Crystal	Space group	Case	Functional	Remark	Result
Ga$_{3}$P$_{2}$N	Cc	+3% uniaxial strain along [100]	DFT-PBEsol	-	hole effective mass (harmonic mean over directions) 0.231 m0; energy difference ΔE with respect to the unstrained lattice 7.559 meV atom⁻¹; tension-positive uniaxial stress 4.888 GPa
InGaSc2N4	R3m	+3% biaxial strain in the (0001) plane	CHGNet 0.3.0 (machine-learned potential)	-	mean atomic volume 14.6 Å^3/atom
Mo$_{2}$W$_{2}$Ta	Cm	+1.12% shear strain between [010] and [100]	PET-MAD-S 1.6 (machine-learned potential)	-	energy difference ΔE with respect to the unstrained lattice 0.588 meV atom⁻¹; shearing stress 1.069 GPa
SnSSe	P6$_{3}$mc	-	PBE+D3(BJ)	-	volumetric mass density 5.555 g/cm^3; average distance from each atom to its closest neighbor 2.709 angstrom; lattice constant a 3.718 angstrom; unit-cell edge length c 11.47 angstrom; mean distance between the tin site and the 6 closest atoms 2.723 angstrom
CdZnS2	R3m	-1.5% biaxial strain in the (10-10) plane	PET-OMat-S (machine-learned potential)	-	energy difference ΔE with respect to the unstrained lattice 3.384 meV atom⁻¹; average in-plane normal stress (+ tensile, − compressive) -1.555 GPa
HfIr2NiSi4	Pm	-	LAK	-	near-Fermi-level density of states (DOS, window half-width ≈ 0.2 eV) 0.427 states/eV per atom
WSnO$_{5}$	Pmn2$_{1}$	-	PET-MAD-S 1.6 (machine-learned potential)	without LO-TO splitting	ω$_{max}$(Γ) 967 cm^-1
ordered Cd$_{0.2}$Mg$_{0.8}$S$_{0.2}$Se$_{0.8}$	Imm2	-	PBEsol+D3	-	average electron effective mass 0.19 m0